Simulation summary

Task: estimate the MACE-MPA-0 (machine-learned potential) result for a neutral tellurium vacancy (site 3 of 4) in Cd2HgSeTe2 (space group P3m1) (pure-element reservoirs, 36-atom supercell).
Answer: defect formation enthalpy ΔH_f 1.0 eV

Q: What does DFT-HSE06 give for neutral interstitial hydrogen in YInSe2 (space group R-3m) (pure-element reservoirs, 28-atom supercell) (remark: doubtful: it includes the strain energy of another functional's geometry)?
A: The defect formation enthalpy ΔH_f is 1.7 eV.

Task: estimate the mBEEF result for a neutral iron vacancy in Hf2Fe3Sn (space group P63/mmc) (pure-element reservoirs, 36-atom supercell) (remark: doubtful: it includes the strain energy of another functional's geometry).
Answer: defect formation enthalpy ΔH_f 2.6 eV

Task: estimate the optB88-vdW result for a neutral tellurium vacancy (site 1 of 3) in Cd8Se3Te5 (space group Cm) (pure-element reservoirs, 32-atom supercell) (remark: doubtful: it includes the strain energy of another functional's geometry).
Answer: defect formation enthalpy ΔH_f 2.0 eV